r²SCAN+rVV10 predicts that the etch step (*Si)(*SiH)2SiF + HF(g) → (*Si)(*SiH)SiF2 + *SiH2 (HF breaking the Si-Si chain bond) on H-terminated Si(110) (one H per surface Si atom) (computational cell spanning 1.25 nm² in the surface plane) (remark: not checked against measurements) has an adsorption energy E_ads before reaction (negative = exothermic) of -0.30 eV and an energy change on forming the product from the separated reactants of -0.42 eV.
HSE06//r²SCAN+rVV10 predicts that initially bare diamond(100), with symmetric dimers (2×1), after adsorbing 2.0 F per nm² (1.01 nm² cell) (remark: r2SCAN+rVV10 missed its lab check on level shifts; r2SCAN+rVV10's magnetism here may be an artefact) has an E_VBM − E_vac of the slab of -6.66 eV and a lowest empty electronic level of the slab, measured from vacuum of -4.01 eV.
HSE06 hybrid DFT predicts that a Si vacancy near the interface of SiO2 on Si(001) under 1.5% biaxial compression (7.7 Å into Si from interface 1, 4-fold Si-coordinated site) (remark: one site in one model; this method missed its lab check) has an effective Hubbard correlation energy U of the defect at charge +1 of 0.27 eV, an effective Hubbard correlation energy U of the defect at charge 0 of 0.62 eV and an effective Hubbard correlation energy U of the defect at charge -1 of 0.24 eV.
LDA on r²SCAN+rVV10 geometries predicts that an O vacancy at the 180° domain boundary on the (010) plane in polar Pca2₁ HfO2 (with the tetragonal pattern reversed and the polar layers in register, which is locally Pbca, at +1% biaxial strain across the polar axis, charge 0, defect at (0.25, 0.25, 0.25) of the non-polar parent's cell, 4-fold O site, one defect per 53 Å² of wall) (remark: not checked against measurements) has a binding energy between defect and domain wall, Eb > 0 for attraction of 0.014 eV and an unsigned energy difference of the defect between the two domains of 0.000 eV.
r2SCAN meta-GGA gives an O atom (of a hydroxyl; neighbours In at 2.13 Å (which has 6 O), In at 2.19 Å (5 O), In at 2.30 Å (6 O); H at 1.000 Å; 1.0 Å from the defect) at interstitial H (charge +1; as a hydroxyl; nearest metals Ga at 2.5 Å, In at 2.6 Å, In at 2.6 Å, In at 2.9 Å and In at 2.9 Å) in a-In-Ga-O (cation ratio In:Ga = 1:2) (remark: not checked against measurements; a learned potential made the glass; includes a lasting rearrangement of the glass; without the cell's charged background, about 0.2 eV higher per unit of positive charge; with the core hole its sign may differ) an O 1s binding energy shift without final-state effects, relative to the O average in the defect-free film of 0.65 eV and an initial-state O 1s core-level shift (CLS) from the same atom's binding energy in the pristine structure of 0.68 eV.
rev-vdW-DF2 predicts that the reaction CH3CH2CH2CH3* → CH3CH2CH2CH2* + H* on W(110) (remark: not checked against measurements) has a ΔE of reaction with adsorbates at infinite separation of -0.80 eV.
transition-state theory on rev-vdW-DF2//r²SCAN+rVV10 gives the reaction [CHO2]* + Hf(NMe2)4 → NMe2* + [CHO2]Hf(NMe2)3* (Hf(NMe2)4 = tetrakis(dimethylamido)hafnium) at a full inhibitor layer of HCOOH (bound by HCOOH → CHO2* + ½ H2; 7.6 per nm²), less one molecule per cell, on bare Ru(0001) (1.57 nm² cell, gas at 10 Pa) (remark: not checked against measurements; from a constrained structure, not a true saddle; the product can fall back, so it assumes a further step that takes 1 s; with estimated vibrations) a log10(net TOF / s⁻¹) at 150 °C, without competing reactions of -16.2, a log10(net TOF / s⁻¹) at 250 °C, without competing reactions of -14.4 and a log10(net TOF / s⁻¹) at 350 °C, without competing reactions of -13.9.
DFT (PBEsol) predicts that Co segregant at the N-terminated Ir(111)/TiN(111) coincidence interface (one solute atom per 1.02 nm², with TiN strained 0.8% and 0.8% to fit a 16:13 surface-cell match at 13.9° rotation) (remark: the same calculation in r2SCAN missed its lab check; an idealized interface, with no sites tried inside the TiN) has a Δ(2γ_int) per solute atom in the Rice-Wang model, solute on the Ir fracture surface (negative = embrittling) of -0.82 eV.
r²SCAN ΔSCF on r²SCAN+rVV10 geometries gives a Si atom (bonded to 3 O of the surface) of reacted SiF2 (split into Si (on O) and 2 × F (on Al)) on bare α-Al2O3(0001) (coverage 0.73 per nm²) (remark: its lab check passed, but had no case like this; other products may be lower) a Si 2p3/2 BE (vs. E_vac of the adsorbate-free surface, one-point calibration to experiment) of 106.46 eV.
r2SCAN meta-GGA predicts that an In atom (with a share of the trapped electrons; neighbours O at 2.18, 2.27, 2.27, 2.30 and 2.37 Å; nearest metal In at 3.07 Å; 2.76 Å from the defect) at interstitial H (charge -1; as a hydroxyl; nearest metals Ga at 2.5 Å, Ga at 2.6 Å, In at 2.8 Å, Ga at 3.1 Å and Ga at 3.1 Å) in a-InGaZnO (In:Ga:Zn = 2:1:1) (remark: a learned potential made the glass; it may ionize in a larger cell; metals trap two of the electrons, and in HSE06 such forms are almost never as stable as charge +1; includes a lasting rearrangement of the glass) has a change in atomic-sphere s occupancy Δns (same atom, with the defect minus without) of 0.07.
r2SCAN meta-GGA gives interfacial P in the Ir(111)/Si3N4(0001) coincidence interface (beta polymorph of Si3N4) (solute at the most compressed of the Ir sites, 1.60 nm² of interface per solute, matching 25:3 surface unit cells, rotated 30°, Si3N4 at 3.2% and 3.2% strain) (remark: not checked against measurements; an idealized interface, with no sites tried inside the Si3N4) a solute segregation energy, referenced to a substitutional site in bulk Ir (negative values favour segregation) of -1.65 eV.
HISS gives nitrogen substituting for oxygen in amorphous InGaZnO4 (O site, original bond lengths 1.83 Å (Ga), 1.93 Å (Zn), 1.96 Å (Zn), Fermi energy at the CBM, relative to ½N2 and ½O2) (remark: a learned potential made the glass; not checked against measurements, and a related check on crystals missed; one site in one model) an energy of formation for charge state -1 of 3.61 eV.
r²SCAN+rVV10 predicts that the band of the twist of CH2 bonded to C and Si (mixed with the rock of CH3 bonded to C; the lower in wavenumber of 2 such; one mode per cell) at the reacting site after the step O-H* + Si(nPr)(OMe)3 → O-Si(nPr)(OMe)2* + MeOH on amorphous SiO2 surface with 4.1 OH groups per nm² (cell covering 1.5 square nanometres) (remark: such values missed their lab check in r2SCAN+rVV10; one small patch, and a learned potential made the glass; the product may have lower forms) has a harmonic normal-mode frequency of 1014 cm-1.
r²SCAN+rVV10 gives the reaction Si-N + HF → Si-F + H-N of one molecule with one Si-N bond in a-SiOCN (11 at.% H, Si40O40N18C10H14 supercell) (at one 1.73 Å bond picked for a low transition state, with the attacked Si bonded to 2 O, 1 N and 1 C, and the leaving N to 3 Si at angles of 107° and 135° to the bond, at the transition state) (remark: the glass is a bond-switching model; the highest of 2 saddles; the attacked bond doesn't fully break) a Bader atomic charge Q of the attacked silicon centre of 3.09 e, a net atomic charge of the leaving N from Bader analysis of -2.04 e, a QTAIM charge of the molecule's F atom of -0.86 e and a QTAIM charge of the transferred H atom of 0.49 e.
r²SCAN with semicore states predicts that an O atom (bonded to 2 In and 2 Ga at 1.94 to 2.25 Å) in a-InGaZnO (In:Ga:Zn = 4:2:3) (pristine structure from quench run 2) (remark: such values missed their lab check; a learned potential made the glass) has a ¹⁷O quadrupolar coupling constant C_Q of 3.65 MHz.
rev-vdW-DF2//PBE0-D3(BJ) predicts that the gas-phase reaction Al(C2H5)Br2 → Al(C2H5)Br + Br (remark: not checked against measurements) has a ΔH_298K of reaction of 403.9 kJ/mol.
DFT (PBEsol) predicts that the band of the wag of NH2 bonded to Ga (mixed with the rock of NH2 bonded to Ga; 6 modes per cell) on GaN(10-10) surface with each top-layer Ga capped by one NH2 and each top-layer N by one H (cell covering 1.0 square nanometres) (remark: not checked against measurements; rough, from few k-points) has an in-plane IR intensity per cell (x + y) of 710 km/mol.
DD-r²SCAN gives Y on Si's site in beta-Si3N4 (P63/m) (net spin 2 μB at charge +1 and 1 μB at charge 0) (remark: it has rearranged away from the named sites; such values missed their lab check) a relaxation energy in charge state +1, from the equilibrium geometry of charge state 0 of 0.81 eV, a Huang–Rhys factor in charge state +1, starting from the geometry of charge state 0 of 13, an effective phonon energy at charge +1, +1/0 configuration coordinate of 51 meV, a relaxation energy in charge state 0, from the equilibrium geometry of charge state +1 of 1.01 eV, a Huang–Rhys factor in charge state 0, starting from the geometry of charge state +1 of 15 and an effective phonon energy at charge 0, +1/0 configuration coordinate of 58 meV.
PBEsol on r²SCAN geometries predicts that Bi substituting for N at the I1 intrinsic stacking fault on (0001) in InN (No. 186) (charge state 0) (remark: not checked against measurements) has a segregation energy at the site closest to the fault plane (negative = bound) of -0.098 eV.
LAK on r²SCAN geometries gives an O atom (bonded to 4 Zn; 3.54 Å from the defect) at an O vacancy holding two H (charge +2; as one H on metal and a hydroxyl; the missing O was bonded to 2 Ga and 1 Zn; nearest metals Ga at 1.4 Å, Zn at 1.9 Å, Ga at 2.3 Å, Zn at 3.6 Å and Zn at 3.6 Å) in a-Ga-Zn-O (cation ratio Ga:Zn = 1:5) (remark: such values missed their lab check; a learned potential made the glass; includes a lasting rearrangement of the glass; the sign means little, as η is near 1) a ¹⁷O quadrupolar coupling constant C_Q of 2.23 MHz.
r²SCAN on r²SCAN+rVV10 geometries gives an O atom (bonded to C, and to Ti of the surface) of intact adsorbed CO on pristine (001) facet of C54-type TiSi2 (adsorbed at a surface density of 0.64 × 10¹⁴ per cm²) (remark: the thin slab distorts; the surface is metastable, as it has a lower form) a ground-state QTAIM charge of O of -1.15 e, a Bader charge on O in the core-hole state, including the charge of the hole of -0.75 e and a ΔN_Bader of the adsorbate (core-hole state minus ground state, overestimates charge transfer) of 0.80.
HSE06 hybrid DFT predicts that a Ge dangling bond (backed by two Si and one Ge) near the interface of SiO2 on relaxed Si0.5Ge0.5(001) (0.9 Å into the Si0.5Ge0.5 from interface 1, total charge 0, reaction: Ge• + HF → Ge-F + H) (remark: one path at one site in one model; the released atom ends up bonded, not free; not checked against measurements) has a barrier for the forward reaction of 1.33 eV.
HSE06 on r²SCAN+rVV10 geometries gives polar orthorhombic Hf0.5Zr0.5O2 (space group 29) with cation-site Y at 6.25% and compensating O vacancies on 1.56% of the O sublattice ((001) film, +3% epitaxial strain, one Hf15Zr15Y2O63 SQS supercell) (remark: not checked against measurements) a theoretical band gap (counting any defect levels) of 4.9 eV.
B2GP-PLYP-D3(BJ)//ωB97X-D3(BJ) gives the dipolar dissociation (DD) channel e⁻ + SiF3(NCO) → [NCO]⁻ + [SiF3]⁺ + e⁻ (gas phase) (remark: not checked against measurements) a 0 K thermochemical limit for the reaction of 11.06 eV.
ωB97M-V//ωB97X-D3(BJ) predicts that the gas-phase dissociative ionization e⁻ + SiCl4(NHMe2) → SiCl4⁺ + HNMe2 + 2 e⁻ (remark: not checked against measurements) has a 0 K thermochemical limit for the reaction of 11.56 eV.
PBEsol + defect scattering theory gives the point defect Ni_Si in TaSi2 (No. 180) (remark: not checked against measurements) a Δρ0,avg/c in the dilute limit of 47.2 μΩ cm per at.%.
PBEsol ΔSCF on r²SCAN+rVV10 geometries gives an F atom (bonded to Al of the surface; F-surface Al 1.68 Å) of reacted SF6 (split into F3S (on N) and 3 × F (on Al)) on bare AlN(10-10) (coverage 1.08 per nm²) (remark: not checked against measurements; other products may be lower) a F 1s core-level shift with respect to S-bound F in gaseous SF6 of -6.04 eV.
ωB97X-D3(BJ) predicts that the gas-phase reaction Si(CH3)2(N(CH3)2)2 + Si(CH3)(OSiH3)3 → Si(CH3)3(N(CH3)2) + Si(OSiH3)3(N(CH3)2) (second reactant: a molecular model of a methyl; surface modeled: a low-k organosilicate) has a change in entropy from reactants to products at 298 K and 1 bar of 20.4 J/(mol K) and a ZPE correction to ΔH_rxn of -0.9 kJ/mol.
harmonic transition-state theory on optB88-vdW//rev-vdW-DF2 gives C2H4(ads) → 2 CH2(ads) on Co(0001) (remark: the same calculation in rev-vdW-DF2 missed its lab check on barriers) a base-10 logarithm of the forward reaction rate constant in s⁻¹ at 200 °C of 3.2, a base-10 logarithm of the forward reaction rate constant in s⁻¹ at 300 °C of 4.9, a base-10 logarithm of the forward reaction rate constant in s⁻¹ at 400 °C of 6.2, a 300 °C reverse rate constant per site at unit coverages, log10(k/s⁻¹) of 8.2 and a log10 of the reactive sticking probability at 300 °C of -2.6.
scalar-relativistic Hartree-Fock predicts that an isolated neutral In–Hg atom pair (ΔE = E_pair − ΣE_atom, lowest electronic state identified) (remark: not checked against measurements) has a V(r = 0.4 Å) of 8572.5 eV, a V(r = 0.45 Å) of 5986.7 eV, a V(r = 0.5 Å) of 4328.6 eV, a V(r = 0.6 Å) of 2428.0 eV, a V(r = 0.7 Å) of 1409.1 eV and a V(r = 0.8 Å) of 840.6 eV.
HSE06 hybrid DFT predicts that Pt on Mg's site in MgO (Fm-3m) (remark: spin-orbit coupling matters here, and is left out; less sure for a partly filled d or f shell; the host's gap may be too narrow) has a charge-state transition level (2+/+) referenced to the VBM of 2.69 eV, a charge-state transition level (2+/+) under the CBM of 3.85 eV, a charge-state transition level (+/0) referenced to the VBM of 3.30 eV, a charge-state transition level (+/0) under the CBM of 3.24 eV, a charge-state transition level (0/-) referenced to the VBM of 4.82 eV and a charge-state transition level (0/-) under the CBM of 1.72 eV.
B2GP-PLYP-D3(BJ)//ωB97X-D3(BJ) predicts that the polar dissociation of an isolated Sn(GeH3)Cl3 molecule to SnCl3⁻ and GeH3⁺ by electron impact (remark: not checked against measurements) has a 0 K thermochemical limit for the reaction of 6.51 eV.